Calculated properties

Task: estimate the HSE06 hybrid DFT result for interstitial W in wurtzite GaN (P63mc) (charge +1, spin 1/2, about Cs symmetry, nucleus: Ga with 4 N at 1.93 to 1.95 Å, 4.96 Å from the atom with the most spin, mean of 2 alike).
Answer: nuclear quadrupole coupling constant (NQCC) of gallium-69 -6.80 MHz, EFG asymmetry parameter η 0.53, spin density integrated over the atom's Voronoi cell 0.002 electrons and l = 1 component of the spin population in the atom's PAW sphere 0.001 electrons

Task: estimate the HSE06 hybrid DFT result for the Sr_Zr defect in HZO (P21) (chemically ordered alloy) (remark: the host's gap may be too narrow).
Answer: (2-/0) level relative to the valence band maximum 1.12 eV and (2-/0) level's depth below the conduction band minimum 4.62 eV

Q: What does HISS give for the Pt_Si defect in β-silicon carbide (overall spin moment 0 μB when the defect charge is +2, 1 μB when it is +1) (remark: the same atoms are lower as another defect)?
A: The ΔQ (+2/+1) is 0.87 amu^½ Å and the peak atomic displacement for the +2/+1 charge-state pair is 0.08 Å.

Task: estimate the HSE06 hybrid DFT result for interstitial O near the interface of SiO2 on 4H-SiC(11-20) (1.7 Å into the 4H-SiC from interface 2, bonded to 3 Si at charge +2, bonded to 1 C + 1 Si at charge -2) (remark: one site in one model; includes a wider rearrangement of the stack; the defect moves or rebonds away from this site; not converged with the cell's size; this method missed its lab check).
Answer: (+2/0) charge transition level above the VBM of 4H-SiC 0.83 eV, +2/0 transition level below the CBM of 4H-SiC 2.30 eV, (+2/0) charge transition level above the VBM of amorphous SiO2 2.94 eV and separation between the amorphous SiO2 conduction-band edge and the +2/0 trap level, EC − Et 4.53 eV

Q: What does RPBE//rev-vdW-DF2 give for Si2H6 on dmap-precovered Ni/Si-terminated NiSi(111) (1.9 dmap/nm²) (1.54 nm² cell, dmap: 1-dimethylamino-2-propoxide) (remark: the same calculation in rev-vdW-DF2 missed its lab check on clean surfaces; an adsorbed state may be short-lived; the layer has a lower arrangement that the search missed)?
A: The chemisorption or physisorption energy (negative if bound) is 0.47 eV.

Task: estimate the r2SCAN meta-GGA result for Ta on Zr's site next to a vacancy of Zr in monoclinic ZrO2 (P21/c) (in its lowest form at each charge) (remark: not checked against measurements).
Answer: lowest eigenvalue of the elastic dipole tensor in charge state -3, with the Fermi level at the VBM (positive for lattice expansion) -2.6 eV, P2 (principal elastic dipole components ordered P1 ≤ P2 ≤ P3, positive = expansive), q = -3, EF = E_VBM -0.8 eV and highest principal component of the elastic dipole tensor, P_max (charge state -3, Fermi level at the valence band maximum, positive for expansion of the host) 12.1 eV

Q: What does rev-vdW-DF2 give for Al/Ru-terminated RuAl(110) with adsorbed CH3CH2CH2CH3?
A: The length of the C–C bond in the adsorbed state is 1.52 Å.

Task: estimate the HSE06 hybrid DFT result for V_Ga near the HfO2/GaN(0001) interface (0.9 Å into the GaN from interface 1 (Ga-face (0001) GaN against HfO2), site bonded to 3 N + 1 O) (remark: one site in one model; the defect moves or rebonds away from this site).
Answer: net spin moment of the cell at charge +3 0.00 μ_B and shortest N···N separation across the vacancy, charge state +3 1.10 Å

Q: What does PBEsol (partly with r²SCAN force constants) + T-matrix and Boltzmann transport give for interstitial Mg in wurtzite AlN (P63mc) (neutral, averaged over directions) (remark: the same calculation in r2SCAN missed its lab check)?
A: The defect concentration at which κ_latt(300 K) is 10% below its defect-free value is 2.7e+18 per cm³ and the defect concentration at which κ_latt(300 K) is 50% below its defect-free value is 3.7e+19 per cm³.

Task: estimate the HSE06 on r²SCAN geometries result for a Zn atom (bonded to 4 O; 3.00 Å from the defect) (the lower in coupling of 2 such) at interstitial H (charge -1; as a hydroxyl; nearest metals In at 2.5 Å, In at 2.5 Å, Zn at 2.9 Å, In at 2.9 Å and Zn at 3.0 Å) in amorphous In-Ga-Zn oxide (In:Ga:Zn = 2:1:3) (remark: such values missed their lab check; a learned potential made the glass; metals trap two of the electrons, and in HSE06 such forms are almost never as stable as charge +1; includes a lasting rearrangement of the glass).
Answer: ⁶⁷Zn quadrupole coupling constant (C_Q) -16.2 MHz

Task: estimate the HISS result for oxygen vacancy (V_O) in amorphous tin zinc oxide with Sn:Zn = 1:1 (site-averaged, EF at the CBM, relative to ½O2) (remark: a learned potential made the glass; not checked against measurements; some of its traps are shallow in r2SCAN, and may ionise in a larger cell).
Answer: E_f (q = 0) 3.54 eV

Task: estimate the r²SCAN ΔSCF on r²SCAN+rVV10 geometries result for an N atom (bonded to 2 C and Ta) of intact adsorbed Ta(NtBu)(NEt2)3 on TiSi2(001) (Strukturbericht C54, clean surface) (surface coverage 0.64 nm⁻²) (remark: not checked against measurements; the thin slab distorts; the surface is metastable, as it has a lower form; partly dissociated, with a bond stretched by over 18%; at best metastable, as a reacted form is lower; a bond of the surface opens).
Answer: initial-state part of the N 1s shift (relative to N bonded to 2 C and Ta in gaseous Ta(NtBu)(NEt2)3, after adding the adsorbate-free surface's work function) 0.88 eV

Q: What does LAK on r²SCAN geometries give for an O atom (bonded to 1 Ga and 2 Zn; 2.90 Å from the defect) at an O vacancy (charge 0; the missing O was bonded to 1 Ga and 2 Zn; nearest metals Zn at 1.3 Å, Ga at 1.6 Å, Zn at 1.7 Å, Zn at 3.4 Å and Ga at 3.5 Å) in amorphous gallium zinc oxide with an atomic Ga:Zn ratio of 1:2 (remark: such values missed their lab check; a learned potential made the glass)?
A: The ¹⁷O C_Q is -3.18 MHz.

Q: What does PBEsol on r²SCAN geometries give for the In_W defect in tungsten mononitride (Pm-3m) (element-rich limits at μi = μi(pure element) or where a vacancy formation energy reaches zero, other compounds neglected) (remark: not checked against measurements)?
A: The solution energy of In under W-rich conditions, relative to bulk In is 3.98 eV and the solution energy of In under N-rich conditions, relative to bulk In is 2.88 eV.

Q: What does r²SCAN+rVV10 give for a TiC(001)/P4mm-PbZr0.5Ti0.5O3(001)/TiC(001) capacitor under short-circuit boundary conditions (17 cation planes thick, ending in PbO, ordered alloy, rock-salt TiC strained to fit the film, abrupt single-domain model, planes counted from the interface that the polarization points away from) (remark: not checked against measurements; the electrode is strained by up to 7.7%)?
A: The layer-averaged cation Bader charge (cation layer 1) is 1.34 e, the layer-averaged cation Bader charge (cation layer 2) is 2.46 e, the layer-averaged cation Bader charge (cation layer 3) is 1.40 e, the layer-averaged cation Bader charge (cation layer 4) is 2.46 e, the layer-averaged cation Bader charge (cation layer 5) is 1.40 e and the layer-averaged cation Bader charge (cation layer 6) is 2.46 e.

Q: What does HSE06 hybrid DFT give for O interstitial near the amorphous HfO2/amorphous SiO2 interface (distance to interface 2 = 3.4 Å, in a-HfO2, CN(O) = 2 at q = +2, CN(Hf) = 4 at q = -2) (remark: one site in one model; a metastable level; not converged with the cell's size; its depth differs with its charge; this method missed its lab check)?
A: The (+2/+1) charge transition level above the VBM of amorphous HfO2 is 1.32 eV, the separation between the amorphous HfO2 conduction-band edge and the +2/+1 trap level, EC − Et is 4.24 eV, the (+2/+1) charge transition level above the VBM of amorphous SiO2 is 1.84 eV and the separation between the amorphous SiO2 conduction-band edge and the +2/+1 trap level, EC − Et is 5.63 eV.

Q: What does r2SCAN meta-GGA give for polar Pca2₁ Hf0.5Zr0.5O2 with cation-site fractions of 9.38% Y and 9.38% V (zero stress, single Hf13Zr13Y3V3O64 SQS cell, homogeneous polarization switching with polar and spacer layers interchanged) (remark: the same calculation in r2SCAN+rVV10 missed its lab check; the polar phase is strongly distorted; real films switch at far lower fields)?
A: The intrinsic coercive field for forward switching, from the steepest slope of the energy path is 5.8 MV/cm and the homogeneous-switching coercive field from the path's steepest slope, backward is 5.7 MV/cm.

Q: What does r²SCAN+rVV10 give for the band of the umbrella of CH3 bonded to Si (3 modes per cell) at the reacting site before the step O-SiMe3* + InMe3 → O-InMe2* + SiMe4 (earlier: SiMe3(NMe2) binds at O-H and loses NMe2 as HNMe2) on α-cristobalite SiO2(101) with 4.9 single silanols per nm² (1.6 nm² cell) (remark: such values missed their lab check in r2SCAN+rVV10)?
A: The intensity-weighted band center in the harmonic approximation is 1272 cm^-1 and the harmonic vibrational frequency upon H-to-D isotopic substitution is 1013 cm^-1.

Q: What does HSE06 ΔSCF on r²SCAN geometries give for an O atom (neighbours Zn at 1.91 Å (which has 4 O), Zn at 1.93 Å (4 O), In at 2.15 Å (4 O); 3.33 Å from the defect) at an O vacancy holding one H (charge -1; as H on metal; the missing O was bonded to 3 In and 1 Zn; nearest metals In at 1.6 Å, In at 2.0 Å, Zn at 2.3 Å, In at 2.7 Å and In at 3.6 Å) in amorphous indium zinc oxide with an atomic In:Zn ratio of 1:3 (remark: not checked against measurements; a learned potential made the glass; it may ionize in a larger cell; metals trap two of the electrons, and in HSE06 such forms are almost never as stable as charge +1; without the cell's charged background, about 0.2 eV higher per unit of positive charge)?
A: The ΔBE(O 1s) relative to the O mean in the defect-free film is -1.48 eV.

Task: estimate the HSE06 hybrid DFT result for the (In_Hf–Nb_Hf) defect complex in monoclinic hafnium oxide (charge -1, spin 1/2, about C1 symmetry, nucleus: O with 1 Nb at 1.94 Å, 1 Hf at 2.10 Å and 1 In at 2.13 Å, 1.94 Å from the atom with the most spin) (remark: the sign means little, as η is near 1).
Answer: eQV_zz/h at the ¹⁷O nucleus -1.50 MHz and EFG asymmetry parameter η 0.95

Task: estimate the r2SCAN meta-GGA result for diffusion of the interstitial F along the (211) twin boundary in C11b MoSi2 (remark: not checked against measurements; some host atoms leave their sites in the lowest form).
Answer: point-defect segregation energy from bulk MoSi2 (negative if exothermic) -2.89 eV

Q: What does HSE06 on r²SCAN geometries give for an O atom (bonded to 1 In and 2 Ga; 2.67 Å from the defect) at an O vacancy holding one H (charge -1; as H on metal; the missing O was bonded to 2 In, 1 Ga and 1 Zn; nearest metals In at 1.8 Å, Zn at 1.9 Å, Ga at 2.3 Å, In at 2.6 Å and Zn at 3.0 Å) in InGaZnO4 in the amorphous phase (remark: such values missed their lab check; a learned potential made the glass; it may ionize in a larger cell; metals trap two of the electrons, and in HSE06 such forms are almost never as stable as charge +1)?
A: The ¹⁷O C_Q is 6.24 MHz.

Task: estimate the PBEsol ΔSCF on r²SCAN+rVV10 geometries result for a surface Co atom (bonded to H and 9 Co, and to B of the adsorbate; 0.1 Å above the adsorbate-free surface's top heavy atom; one of 2 alike) beside the adsorbed product of the step B2H6 → H* + B2H5* (B2H6 dissociates at its B-H bond) on bare Co(0001) (coverage 1.19 per nm²) (remark: its lab check passed, but had no case like this; its calibration, in a metal, may not carry over; the product may have lower forms; about the mean of a spin-split line).
Answer: Co 2p3/2 BE (vs. EF, one-point calibration to experiment) 778.22 eV

Task: estimate the RPBE//rev-vdW-DF2 result for the reaction CH3CH2OH* → CH3CH2O* + H* on Ru(0001) precovered with 0.6 cymene per nm² (1.59 nm² cell, cymene: p-cymene) (remark: the clean surface's cell may differ in width).
Answer: difference in gas-referenced transition-state energy between the covered and clean surfaces (covered − clean) -0.01 eV

Q: What does r²SCAN-D4//ωB97X-D3(BJ) give for the gas-phase protolysis Pt(MeCp)(CH3)3 + PH3 → Pt(MeCp)(CH3)2(PH2) + CH4 (remark: the same calculation in ωB97M-V missed its lab check on transition metals' reaction enthalpies)?
A: The enthalpy of reaction at 298 K is -91.6 kJ mol⁻¹.

Task: estimate the HSE06+D3(BJ) result for an O vacancy near the interface of amorphous HfO2 on monolayer WSe2 (2.0 Å into the amorphous HfO2 from interface 1, at a site bonded to 3 Hf) (remark: one site in one model; this method missed its lab check).
Answer: isotropic 177Hf hyperfine splitting constant of the atom bearing the most spin density, in the +1 charge state 240.8 MHz

Task: estimate the HSE06 on r²SCAN geometries result for GaAlAs2 (P-4m2) doped with tellurium to 6.8×10²⁰ cm⁻³ (3.12% of the arsenic sites) (ordered alloy phase, periodic dopants in the neutral charge state, undoped r2SCAN lattice vectors, spin-orbit effects omitted) (remark: this method missed its lab check).
Answer: Moss–Burstein shift from rigid-band filling of the pure host to the same electron concentration 0.358 eV, rigid-band conductivity effective mass of the pure host at the same free-electron density 0.325 m_e and unscreened plasma frequency ħω_p (rigid-band model of the undoped host, same electron density) 1.70 eV

Q: What does ωB97X-D3(BJ) give for the transition state of the gas-phase oxidative addition Ir(acac)(cod) + CH4 → IrH(acac)(CH3)(cod) (singlet path; acac: acetylacetonate, cod: 1,5-cyclooctadiene)?
A: The absolute value of the imaginary frequency is 937 cm^-1 and the sum of Hirshfeld charges on the atoms of the first reactant is 0.02 e.

Q: What does binary-encounter-Bethe (BEB) theory on G0W0 levels//ωB97X-D3(BJ) give for gaseous WFCl3 (name: trichlorofluorotungsten) (remark: not checked against measurements)?
A: The ionization rate constant Kiz for Maxwellian electrons at Te = 2 eV is 3.9e-16 m³/s, the ionization rate constant Kiz for Maxwellian electrons at Te = 3 eV is 3.2e-15 m³/s, the ionization rate constant Kiz for Maxwellian electrons at Te = 5 eV is 2.1e-14 m³/s and the ionization rate constant Kiz for Maxwellian electrons at Te = 10 eV is 1.1e-13 m³/s.

Q: What does r2SCAN meta-GGA give for Sc at the Σ3 (110) twist grain boundary in bcc Mo (substituting for Mo, 4.75 solute atoms per nm²) (remark: the solute's site lies off the boundary plane; the solute changed the boundary's structure)?
A: The shortest Sc-Sc contact is 2.73 Å, the minimum Sc-Mo distance is 2.74 Å, the Bader charge of the Sc solute is 1.30 e and the increase in normal expansion over the pure, solute-free grain boundary is 0.12 Å.

Task: estimate the r²SCAN on HSE06 geometries result for the Ni_B defect in c-boron nitride (charge -1, spin 1, about Cs symmetry, nucleus: N with 3 B at 1.50 to 1.51 Å and 1 Ni at 1.82 Å, 1.82 Å from the atom with the most spin, mean of 2 alike).
Answer: ¹⁴N nuclear quadrupole coupling constant -1.44 MHz and spin density integrated over the atom's Voronoi cell 0.122 electrons

Q: What does ωB97X-D3(BJ) give for the gas-phase protolysis SiH(N(CH3)2)3 + HCOOH → SiH(N(CH3)2)2(OCHO) + HN(CH3)2?
A: The r(Si–N) of the reacting bond in the first reactant is 1.72 Å, the Si–N Mayer bond order in the first reactant (reacting bond) is 1.14, the q_Hirshfeld(Si) in the first reactant is 0.41 e, the length of the reacting H–O bond in the second reactant is 0.97 Å and the Mayer bond order in reactant 2 of the H–O bond involved in the reaction is 0.95.